Crystal  Space group  Functional  Remark  Result
AgInGa6 intermetallic  Pmm2  DFT-r2SCAN  -  V_zz at the Ag nucleus -1.63 ×10²¹ V/m²; η of the EFG at Ag 0.37; V_zz at the In nucleus 3.62 ×10²¹ V/m²; η of the EFG at In 0.55; modulus of the indium nuclear quadrupole coupling e²Qq/h 67.6 MHz; highest nuclear quadrupole resonance frequency of indium 11.0 MHz
HgGaSbTe  R3m  GW (G0W0@HSE06)  -  theoretical E_g^dir 0.33 eV; QP weight at the VBM 0.75; QP weight at the CBM 0.76
LaAc(AsO4)2  I-4m2  DFT-r2SCAN  -  m_e* (DOS) 0.52 m_e; conduction-band effective DOS at room temperature 9.3e+18 cm^-3; spacing of the two lowest CBs 0.91 eV; effective hole mass 2.2 m_e; hole density-of-states effective mass 9.7 m_e; N_v at room temperature 7.5e+20 cm^-3
ordered Rb1.5Na0.5CoCl4  P-3m1  r2SCAN+U+rVV10  -  avg. Bader charge (Rb) 0.89 e; avg. Bader charge (Na) 0.88 e; avg. Bader charge (Co) 1.22 e; avg. Bader charge (Cl) -0.75 e
rubidium cadmium oxide (Rb3Cd2O4)  C2/m  DFT-r2SCAN  -  atomic volume 21 A^3/atom
AuInGa  F-43m  DFT-r2SCAN  -  electronic density of states N(E_F) with SO coupling 0.30 per eV per atom
rubidium scandium plutonium telluride (Rb3ScPu2Te6)  C2/m  r2SCAN+rVV10  -  number of electrons in occupied 4p states per Rb atom 6.0; barycentre of the filled part of the Rb 4p band referenced to the valence band edge E_v -11.55 eV; number of electrons in occupied 3d states per Sc atom 1.6; barycentre of the filled part of the Sc 3d band referenced to the valence band edge E_v -2.09 eV; number of electrons in occupied 6d states per Pu atom 2.1; number of electrons in occupied 5f states per Pu atom 5.3
MgAg6Al  P-6m2  DFT-r2SCAN  -  V_zz at the Mg nucleus -0.29 ×10²¹ V/m²; η of the EFG at Mg 0.00; modulus of the magnesium nuclear quadrupole coupling e²Qq/h 1.38 MHz; highest nuclear quadrupole resonance frequency of magnesium 0.414 MHz; V_zz at the Al nucleus -0.06 ×10²¹ V/m²; η of the EFG at Al 0.00
Sc3RhPdPtGa3  P-6  DFT-r2SCAN  -  elastic constant C11 205 GPa; elastic constant C12 106 GPa; elastic constant C13 110 GPa; elastic constant C33 120 GPa; elastic constant C44 54.2 GPa
HfPd9Sn2  P4/mmm  DFT-r2SCAN  -  ΔH_f -0.6 eV atom⁻¹
yttrium tin sulfide (Y6SnS4)  Cmcm  DFT-r2SCAN  -  shortest Y–S bond length 2.68 angstrom; shortest Y–Sn bond length 3.05 angstrom
cesium iron selenide (CsFe2Se3)  Cmcm  r2SCAN+rVV10  -  V_zz at the Cs nucleus -1.48 ×10²¹ V/m²; η of the EFG at Cs 0.95; modulus of the cesium nuclear quadrupole coupling e²Qq/h 0.123 MHz; highest nuclear quadrupole resonance frequency of cesium 0.024 MHz; V_zz at the Fe nucleus 3.42 ×10²¹ V/m²; η of the EFG at Fe 0.71
radium cerium silver sulfide (Ra2CeAg5S6)  C2/m  DFT-HSE06  -  theoretical band gap E_g 2.4 eV
Rb3Bi2ScSe6  C2/m  r2SCAN+rVV10  -  hole effective mass along [010] 0.46 m_e; m_h* (∥ a) 0.54 m_e; effective hole mass along the ab-plane normal 20 m_e
V6W5Mo intermetallic  Immm  DFT-r2SCAN  metallic, and in good metals electrons carry most of the heat  Pugh's ratio B/G 4.12; longitudinal acoustic velocity 5.15 km/s; S-wave velocity V_S 2.20 km/s; Debye sound velocity v_D 2.49 km/s; Debye temp. 305 K; lower limit of lattice thermal conductivity 0.90 W m⁻¹ K⁻¹
Sc3NiCu2Zn3 intermetallic  P-62m  DFT-r2SCAN  -  real part of the dielectric function at 633 nm -0.49; Im(ε) at 633 nm 19